Crystal  Symmetry  System  measured  Functional  E_f [eV/atom]
CsKI2  Fd-3m  -  -  r2SCAN+rVV10  -1.72
Sb5Te4  P-3m1  -  -  r2SCAN+D4  -0.03
K3SrTe  P4/nmm  -  -  r²SCAN  -0.76
CaNiN  P4_2/mmc  -  -  r²SCAN  -0.76
KAgTa2Si4O14  P2_1  -  -  r²SCAN  -2.82
MgBe3Te4  I-42m  -  -  r2SCAN+rVV10  -0.55
RbPrO2  R-3m  -  -  r2SCAN+rVV10  -2.80
ZnBe13S15  Cm  -  -  r²SCAN  -1.10
ScNb7Ni2  P4/mmm  -  -  r²SCAN  -0.09
TaS  Pnma  no spin  -  vdW-DF3-opt2  -0.83
CaGa3N3  R3m  -  -  r²SCAN  -0.71
PdPtSe2  P4_2/m  -  -  HSE06  -0.49
NaMg5CdInO8  P-1  -  -  r²SCAN  -2.42
ZnCo2Te4  Fd-3m  -  -  r²SCAN  -0.20
TiNb2AlB8  P6/mmm  -  -  r²SCAN  -0.67
BaBi2O6  P-31m  -  -  r²SCAN  -1.49
CoNi3H8  Pm-3m  -  -  r²SCAN  0.07
CuSiP  R3m  -  -  HSE06  -0.04
Mn8FeGe7N16  P-4  -  -  r²SCAN  -0.39
HgSe2  C2/c  -  -  r2SCAN+rVV10  -0.05
SiO(SeO3)  P2_1  -  -  r2SCAN+rVV10  -1.85
Na8Pd4TeS7  Cm  -  -  rev-vdW-DF2  -0.84
Sn17Ge6  I-43m  -  -  r²SCAN  0.12
Mg10N  R-3m  -  -  r²SCAN  -0.18
Cu3Au3Ta2Se8  R3m  -  -  HSE06  -0.54
RbCaI3  Pnma  -  -  r2SCAN+rVV10  -1.82
TlCuO  P4_1  -  -  HSE06  -0.49
NbV3O4(AsO4)4  P4  -  -  r2SCAN+rVV10  -1.96
Pb4Bi3Fe2Cr3O16  Cm  -  -  r2SCAN+U  -1.60
Sc2SeS2  Immm  -  -  r²SCAN  -2.11
Hf2BeSi  Amm2  -  -  r²SCAN  -0.65
zinc-blende ZnS  -  -  formation enthalpy -202.9 kJ/mol (sphalerite, 298 K)  r²SCAN  -0.98